DFT results

According to r²SCAN on r²SCAN+rVV10 geometries, a Cl atom (in ClMoO2; bonded to Mo) of the adsorbed product of the step S-H* + MoO2Cl2 → S-MoO2Cl* + HCl on SH/H-terminated Ge(100)-(2×1) (one of each per dimer, all SH on the same side of the dimer row) (adsorbate coverage of 0.78 per nm²) (remark: the product may have lower forms; less sure, as electrons probably drifted into a level that the hole pulls down) has a net Bader charge of the core-ionized chlorine atom, core-hole charge included of 0.06 e and an adsorbate's uptake of Bader electrons in response to core ionisation (overstates the charge transfer) of 0.37.